Relaxed structures from a DFT study of interstitial Li at the P core of the Lomer edge dislocation in GaP (F-43m)

They can include metastable forms and reference structures, such as a clean host or a free molecule. Learned potentials proposed many of the starting structures, and made any amorphous part.

The defect in the dipole's cell (Ga280LiP280, charge -3), relaxed in r2SCAN:
561
Lattice="19.1433 -19.3605 -1.9294 19.1434 19.3605 1.9258 0 0 15.4207" pbc="T T T"
Ga 19.235 -17.272 0.002
P 21.247 -15.895 0.005
P 17.464 -15.803 0.021
Ga 19.677 -11.759 0.003
Ga 23.51 -11.79 0.001
Ga 15.916 -11.686 -0.001
Ga 12.146 -11.546 -0.008
P 21.607 -10.376 0.001
P 25.5 -10.441 0
P 10.207 -10.282 -0.001
P 14.074 -10.284 0
P 17.825 -10.341 0.001
Ga 8.293 -6.433 0
Ga 12.113 -6.434 -0.001
Ga 15.862 -6.328 0
Ga 19.582 -6.228 0
Ga 23.446 -6.201 0
Ga 27.378 -6.104 -0.001
Ga 31.303 -6.094 -0.001
P 10.203 -5.174 0
P 6.46 -5.037 0.001
P 13.946 -5.039 0
P 17.64 -4.85 0
P 21.448 -4.831 0
P 25.33 -4.764 -0.001
P 29.329 -4.654 0.001
P 33.335 -4.747 -0.003
Ga 9.007 -1.207 0.001
Ga 11.418 -1.208 0.001
Ga 5.386 -0.796 0.001
Ga 15.048 -0.796 0
Li 32.694 -0.761 0.004
Ga 1.602 -0.711 0.001
Ga 18.859 -0.718 0
Ga 22.654 -0.678 -0.001
Ga 29.839 -0.706 -0.004
Ga 36.095 -0.596 -0.003
Ga 26.469 -0.531 -0.002
Ga 27.671 2.482 1.846
Ga 31.069 2.473 1.823
P 18.806 -18.636 1.916
Ga 17.631 -14.478 1.942
Ga 21.427 -14.536 1.933
P 23.431 -13.185 1.931
P 19.582 -13.112 1.939
P 15.858 -12.99 1.938
Ga 10.204 -8.992 1.924
Ga 14.062 -8.992 1.926
Ga 17.822 -9.006 1.929
Ga 21.603 -8.991 1.93
Ga 25.49 -9.008 1.93
Ga 29.348 -9.007 1.928
P 8.273 -7.723 1.928
P 12.136 -7.723 1.927
P 15.938 -7.641 1.929
P 19.683 -7.594 1.929
P 23.526 -7.606 1.929
P 27.409 -7.549 1.93
Ga 10.203 -3.894 1.929
Ga 6.577 -3.731 1.931
Ga 13.829 -3.733 1.93
Ga 17.441 -3.494 1.929
Ga 21.25 -3.459 1.931
Ga 25.182 -3.368 1.937
Ga 33.428 -3.339 1.942
Ga 29.343 -3.135 1.868
P 8.45 -2.439 1.929
P 11.959 -2.442 1.931
P 4.932 -2.134 1.926
P 15.475 -2.134 1.927
P 19.246 -2.067 1.926
P 23.083 -2.034 1.92
P 35.576 -2.007 1.893
P 27.05 -1.919 1.906
P 31.499 -1.939 1.924
Ga 7.884 1.839 1.931
Ga 12.538 1.837 1.93
Ga 3.932 2.026 1.933
Ga 16.498 2.019 1.931
Ga 20.346 2.07 1.932
Ga 24.125 2.133 1.925
Ga 34.649 2.183 1.903
P 10.214 2.998 1.931
P 6.028 3.344 1.931
P 14.402 3.338 1.93
P 18.336 3.452 1.931
P 22.147 3.505 1.932
P 25.746 3.75 1.932
P 32.983 3.77 1.948
P 29.37 4.004 1.884
Ga 8.277 7.436 1.93
Ga 12.142 7.437 1.929
Ga 16.051 7.57 1.929
Ga 19.889 7.593 1.928
Ga 23.645 7.675 1.925
Ga 27.416 7.813 1.919
P 10.207 8.902 1.929
P 14.059 8.922 1.929
P 17.956 8.979 1.929
P 21.735 9.017 1.927
P 25.486 9.075 1.926
Ga 23.685 13.036 1.927
Ga 19.958 13.141 1.928
Ga 16.086 13.18 1.928
P 18.09 14.537 1.927
P 21.906 14.511 1.927
Ga 19.17 -17.3 3.849
Ga 12.137 -11.546 3.844
P 29.318 -4.638 3.827
Ga 1.474 -0.71 3.849
Ga 22.812 -0.668 3.847
Ga 35.861 -0.657 3.826
Ga 26.763 -0.584 3.835
Ga 31.894 -0.619 3.818
P 24.626 0.793 3.849
P 34.058 0.809 3.816
P 28.23 1.275 3.834
P 30.474 1.275 3.826
Ga 25.649 5.069 3.844
Ga 33.069 5.082 3.846
Ga 29.361 5.281 3.793
P 27.434 6.524 3.841
P 31.278 6.533 3.844
P 20.298 17.299 3.847
P 17.372 -15.862 3.851
P 21.195 -15.913 3.853
Ga 19.673 -11.759 3.864
Ga 23.505 -11.792 3.858
Ga 15.913 -11.677 3.86
P 21.604 -10.376 3.86
P 25.497 -10.444 3.857
P 10.205 -10.279 3.854
P 14.066 -10.283 3.854
P 17.823 -10.337 3.861
Ga 8.293 -6.434 3.857
Ga 12.112 -6.434 3.856
Ga 15.861 -6.328 3.858
Ga 19.582 -6.227 3.857
Ga 23.443 -6.205 3.859
Ga 27.382 -6.106 3.861
Ga 31.295 -6.091 3.852
P 10.203 -5.174 3.857
P 6.461 -5.039 3.858
P 13.946 -5.04 3.858
P 17.64 -4.851 3.857
P 21.45 -4.833 3.858
P 25.333 -4.776 3.859
P 33.347 -4.775 3.857
Ga 8.994 -1.198 3.856
Ga 11.413 -1.198 3.856
Ga 5.33 -0.794 3.855
Ga 15.074 -0.794 3.855
Ga 18.926 -0.715 3.854
P 7.435 0.515 3.855
P 12.975 0.515 3.856
P 3.536 0.671 3.854
P 16.873 0.668 3.855
P 20.742 0.717 3.853
Ga 10.211 4.467 3.859
Ga 6.171 4.728 3.86
Ga 14.25 4.725 3.858
Ga 18.141 4.818 3.858
Ga 21.954 4.858 3.858
P 8.259 5.987 3.859
P 12.163 5.986 3.858
P 16.136 6.17 3.857
P 19.997 6.228 3.858
P 23.714 6.357 3.857
Ga 14.062 10.359 3.858
Ga 17.948 10.373 3.855
Ga 21.73 10.357 3.855
Ga 25.491 10.368 3.852
P 23.615 11.719 3.855
P 12.135 11.816 3.857
P 16.023 11.76 3.853
P 19.867 11.768 3.855
Ga 18.266 15.924 3.852
Ga 22.1 15.869 3.858
P 18.789 -18.644 5.782
Ga 17.587 -14.515 5.781
Ga 21.403 -14.549 5.781
P 23.414 -13.195 5.781
P 19.549 -13.136 5.781
P 15.833 -13.007 5.782
Ga 10.203 -8.994 5.784
Ga 14.056 -8.995 5.783
Ga 17.823 -8.999 5.784
Ga 21.605 -8.988 5.784
Ga 25.49 -9.012 5.784
Ga 29.35 -9.013 5.783
P 8.273 -7.724 5.785
P 12.133 -7.723 5.784
P 15.934 -7.643 5.784
P 19.685 -7.591 5.785
P 23.528 -7.607 5.786
P 27.411 -7.555 5.783
Ga 10.203 -3.892 5.784
Ga 6.573 -3.727 5.784
Ga 13.831 -3.728 5.784
Ga 17.456 -3.49 5.783
Ga 21.279 -3.451 5.782
Ga 25.223 -3.369 5.779
Ga 33.466 -3.366 5.777
Ga 29.354 -3.234 5.769
P 8.448 -2.438 5.784
P 11.958 -2.438 5.784
P 4.92 -2.134 5.783
P 15.485 -2.134 5.783
P 19.27 -2.067 5.782
P 23.131 -2.031 5.779
P 35.555 -2.024 5.769
P 27.143 -1.929 5.777
P 31.544 -1.928 5.786
Ga 7.861 1.833 5.784
Ga 12.546 1.835 5.784
Ga 3.891 2.016 5.783
Ga 16.516 2.016 5.783
Ga 20.377 2.061 5.782
Ga 24.165 2.113 5.778
Ga 34.525 2.104 5.755
Ga 27.707 2.546 5.76
Ga 30.998 2.545 5.752
P 10.207 2.993 5.784
P 5.999 3.336 5.784
P 14.412 3.335 5.784
P 18.358 3.445 5.783
P 22.18 3.494 5.783
P 25.76 3.754 5.778
P 32.942 3.759 5.775
P 29.351 4.101 5.769
Ga 8.275 7.434 5.786
Ga 12.142 7.435 5.785
Ga 16.053 7.568 5.785
Ga 19.89 7.594 5.784
Ga 23.646 7.677 5.783
Ga 27.42 7.809 5.768
P 10.207 8.899 5.784
P 14.06 8.919 5.784
P 17.957 8.979 5.783
P 21.735 9.018 5.784
P 25.49 9.072 5.778
Ga 23.687 13.033 5.785
Ga 19.959 13.14 5.783
Ga 16.099 13.161 5.786
P 18.091 14.536 5.78
P 21.907 14.508 5.784
Ga 19.171 -17.3 7.714
P 17.373 -15.861 7.712
P 21.195 -15.913 7.71
Ga 19.672 -11.762 7.7
Ga 23.505 -11.795 7.706
Ga 15.912 -11.679 7.704
Ga 12.137 -11.547 7.722
P 21.602 -10.38 7.704
P 25.496 -10.448 7.708
P 10.205 -10.28 7.713
P 14.066 -10.285 7.712
P 17.823 -10.34 7.704
Ga 8.293 -6.433 7.712
Ga 12.113 -6.433 7.711
Ga 15.864 -6.325 7.71
Ga 19.589 -6.222 7.71
Ga 23.452 -6.2 7.71
Ga 27.382 -6.116 7.711
Ga 31.316 -6.112 7.71
P 10.203 -5.173 7.711
P 6.459 -5.037 7.711
P 13.947 -5.037 7.711
P 17.646 -4.849 7.71
P 21.461 -4.826 7.71
P 25.35 -4.765 7.71
P 33.346 -4.766 7.709
P 29.345 -4.652 7.712
Ga 8.992 -1.197 7.711
Ga 11.413 -1.196 7.711
Ga 5.321 -0.794 7.711
Ga 15.08 -0.794 7.71
Ga 1.463 -0.714 7.711
Ga 18.937 -0.715 7.71
Ga 22.828 -0.671 7.71
Ga 35.857 -0.671 7.707
Ga 26.789 -0.585 7.71
Ga 31.91 -0.588 7.708
P 7.428 0.513 7.711
P 12.979 0.514 7.711
P 3.524 0.667 7.711
P 16.881 0.666 7.71
P 20.757 0.714 7.71
P 24.647 0.785 7.71
P 34.044 0.792 7.707
P 28.233 1.287 7.709
P 30.475 1.291 7.709
Ga 10.207 4.463 7.711
Ga 6.159 4.722 7.711
Ga 14.254 4.722 7.711
Ga 18.15 4.813 7.71
Ga 21.966 4.85 7.709
Ga 25.662 5.066 7.709
Ga 33.04 5.063 7.708
Ga 29.353 5.33 7.709
P 8.251 5.981 7.711
P 12.163 5.982 7.711
P 16.141 6.166 7.711
P 20.006 6.222 7.709
P 23.723 6.352 7.709
P 27.422 6.547 7.709
P 31.281 6.549 7.708
Ga 14.064 10.356 7.71
Ga 17.953 10.367 7.712
Ga 21.729 10.359 7.711
Ga 25.496 10.361 7.711
P 23.619 11.714 7.711
P 12.135 11.814 7.707
P 16.028 11.751 7.713
P 19.867 11.769 7.711
Ga 18.262 15.916 7.706
Ga 22.089 15.873 7.709
P 20.276 17.297 7.706
P 18.808 -18.635 9.647
Ga 17.631 -14.478 9.621
Ga 21.427 -14.538 9.631
P 23.431 -13.187 9.633
P 19.582 -13.114 9.625
P 15.858 -12.991 9.627
Ga 10.205 -8.993 9.642
Ga 14.062 -8.993 9.639
Ga 17.822 -9.008 9.635
Ga 21.602 -8.994 9.632
Ga 25.49 -9.013 9.634
Ga 29.35 -9.013 9.636
P 8.273 -7.724 9.639
P 12.136 -7.724 9.638
P 15.939 -7.642 9.636
P 19.684 -7.596 9.634
P 23.526 -7.611 9.632
P 27.411 -7.555 9.638
Ga 10.203 -3.892 9.639
Ga 6.573 -3.726 9.638
Ga 13.832 -3.728 9.638
Ga 17.456 -3.49 9.637
Ga 21.279 -3.451 9.639
Ga 25.223 -3.368 9.641
Ga 33.467 -3.366 9.641
P 8.448 -2.438 9.638
P 11.958 -2.438 9.638
P 4.92 -2.134 9.64
P 15.485 -2.134 9.638
P 19.27 -2.067 9.639
P 23.131 -2.031 9.641
P 35.555 -2.023 9.646
P 27.143 -1.928 9.643
P 31.546 -1.928 9.631
Ga 7.861 1.833 9.638
Ga 12.546 1.835 9.638
Ga 3.891 2.016 9.639
Ga 16.516 2.016 9.637
Ga 20.377 2.061 9.638
Ga 24.165 2.114 9.641
P 10.207 2.992 9.638
P 6 3.336 9.638
P 14.412 3.335 9.638
P 18.358 3.445 9.638
P 22.179 3.494 9.637
P 25.76 3.754 9.64
P 32.942 3.759 9.641
P 29.352 4.1 9.649
Ga 8.275 7.431 9.637
Ga 12.142 7.433 9.637
Ga 16.053 7.567 9.637
Ga 19.893 7.589 9.636
Ga 23.646 7.676 9.637
P 10.207 8.896 9.638
P 14.059 8.919 9.638
P 17.96 8.973 9.637
P 21.736 9.017 9.636
P 25.49 9.07 9.641
Ga 23.685 13.036 9.636
Ga 19.958 13.141 9.638
Ga 16.101 13.161 9.638
P 18.088 14.539 9.638
P 21.903 14.512 9.637
Ga 29.355 -3.234 9.657
Ga 34.527 2.106 9.657
Ga 27.707 2.546 9.659
Ga 30.998 2.545 9.665
Ga 27.42 7.808 9.651
P 17.464 -15.803 11.542
Ga 19.237 -17.272 11.561
P 21.247 -15.895 11.559
Ga 19.677 -11.76 11.561
Ga 23.509 -11.792 11.562
Ga 15.916 -11.686 11.566
Ga 12.146 -11.547 11.573
P 21.607 -10.377 11.562
P 25.5 -10.443 11.563
P 10.207 -10.282 11.568
P 14.074 -10.284 11.565
P 17.825 -10.342 11.563
Ga 8.293 -6.433 11.566
Ga 12.113 -6.434 11.565
Ga 15.863 -6.328 11.563
Ga 19.582 -6.23 11.561
Ga 23.443 -6.208 11.559
Ga 27.386 -6.102 11.56
Ga 31.293 -6.087 11.57
P 10.204 -5.174 11.565
P 6.46 -5.039 11.564
P 13.947 -5.04 11.563
P 17.642 -4.851 11.563
P 21.45 -4.835 11.561
P 25.332 -4.778 11.56
P 33.349 -4.775 11.56
P 29.319 -4.629 11.606
Ga 8.994 -1.198 11.565
Ga 11.414 -1.198 11.566
Ga 5.33 -0.794 11.568
Ga 15.075 -0.794 11.565
Ga 1.476 -0.71 11.574
Ga 18.925 -0.715 11.567
Ga 22.812 -0.667 11.573
Ga 35.864 -0.656 11.588
Ga 26.76 -0.582 11.582
Ga 31.901 -0.618 11.597
P 7.435 0.516 11.568
P 12.976 0.515 11.566
P 3.537 0.671 11.569
P 16.873 0.668 11.566
P 20.742 0.717 11.567
P 24.625 0.794 11.57
P 34.061 0.81 11.597
P 28.231 1.274 11.585
P 30.476 1.273 11.591
Ga 10.211 4.466 11.563
Ga 6.171 4.726 11.563
Ga 14.251 4.724 11.564
Ga 18.141 4.817 11.563
Ga 21.955 4.856 11.563
Ga 25.65 5.068 11.575
Ga 33.069 5.082 11.57
Ga 29.361 5.28 11.626
P 8.259 5.985 11.564
P 12.163 5.984 11.565
P 16.136 6.169 11.564
P 19.998 6.226 11.563
P 23.714 6.356 11.562
P 27.434 6.523 11.579
P 31.278 6.532 11.573
Ga 14.063 10.355 11.567
Ga 17.953 10.365 11.563
Ga 21.73 10.356 11.564
Ga 25.492 10.367 11.566
P 16.029 11.75 11.563
P 23.615 11.718 11.563
P 12.134 11.815 11.572
P 19.868 11.767 11.564
Ga 18.262 15.916 11.569
Ga 22.089 15.873 11.565
P 20.277 17.297 11.568
P 18.996 -18.614 13.492
Ga 17.631 -14.481 13.492
Ga 21.433 -14.535 13.492
P 23.436 -13.184 13.492
P 19.585 -13.114 13.492
P 15.851 -13.003 13.493
Ga 10.205 -8.992 13.493
Ga 14.064 -8.993 13.493
Ga 17.824 -9.007 13.492
Ga 21.604 -8.991 13.492
Ga 25.491 -9.008 13.491
Ga 29.348 -9.007 13.493
P 8.273 -7.723 13.493
P 12.137 -7.724 13.493
P 15.94 -7.641 13.492
P 19.684 -7.595 13.492
P 23.527 -7.606 13.491
P 27.41 -7.549 13.49
Ga 10.204 -3.894 13.492
Ga 6.578 -3.731 13.491
Ga 13.829 -3.733 13.491
Ga 17.441 -3.494 13.491
Ga 21.249 -3.46 13.488
Ga 25.178 -3.369 13.481
Ga 33.435 -3.337 13.473
P 8.45 -2.439 13.493
P 11.96 -2.441 13.491
P 4.932 -2.133 13.497
P 15.475 -2.134 13.494
P 19.245 -2.067 13.495
P 23.08 -2.034 13.499
P 35.581 -2.006 13.521
P 27.042 -1.917 13.51
P 31.514 -1.934 13.493
Ga 7.885 1.838 13.491
Ga 12.539 1.837 13.492
Ga 3.933 2.026 13.49
Ga 16.498 2.019 13.49
Ga 20.346 2.07 13.488
Ga 24.125 2.133 13.495
Ga 34.65 2.183 13.513
P 10.214 2.998 13.491
P 6.028 3.344 13.492
P 14.402 3.338 13.493
P 18.336 3.452 13.491
P 22.147 3.505 13.489
P 25.748 3.748 13.487
P 32.984 3.77 13.469
P 29.371 4.002 13.534
Ga 8.277 7.434 13.493
Ga 12.142 7.435 13.493
Ga 16.052 7.568 13.493
Ga 19.889 7.593 13.493
Ga 23.645 7.674 13.494
Ga 27.416 7.813 13.499
P 10.208 8.9 13.494
P 14.06 8.919 13.494
P 17.956 8.979 13.494
P 21.735 9.017 13.492
P 25.486 9.074 13.493
Ga 23.686 13.035 13.49
Ga 19.96 13.139 13.492
Ga 16.1 13.159 13.489
P 18.092 14.536 13.495
P 21.906 14.51 13.491
Ga 29.346 -3.11 13.571
Ga 27.673 2.481 13.573
Ga 31.071 2.472 13.593
P 7.47 0.521 15.422
P 12.961 0.518 15.421
P 3.62 0.679 15.422
P 16.834 0.671 15.421
P 20.646 0.725 15.421
P 24.405 0.782 15.421
P 34.431 0.909 15.418
P 27.983 1.139 15.421
P 31.321 1.139 15.419
Ga 10.212 4.467 15.422
Ga 6.176 4.728 15.422
Ga 14.249 4.725 15.421
Ga 18.139 4.818 15.421
Ga 21.954 4.858 15.421
Ga 25.653 5.057 15.42
Ga 33.064 5.052 15.419
Ga 29.361 5.296 15.419
P 8.262 5.988 15.422
P 12.163 5.987 15.422
P 16.134 6.171 15.422
P 19.995 6.228 15.421
P 23.718 6.352 15.42
P 27.428 6.526 15.42
P 31.288 6.531 15.419
Ga 14.062 10.36 15.42
Ga 17.948 10.372 15.422
Ga 21.729 10.357 15.42
Ga 25.491 10.369 15.42
P 23.614 11.72 15.419
P 12.135 11.816 15.421
P 16.023 11.759 15.423
P 19.867 11.768 15.421
Ga 18.269 15.922 15.423
Ga 22.101 15.87 15.418
P 20.299 17.299 15.428
